Computed values

Within HSEsol, an Ir2 Si1(110) slab in Fm-3m (11.9-Å-thick slab) is found to have a vacuum work function of 5.20 eV.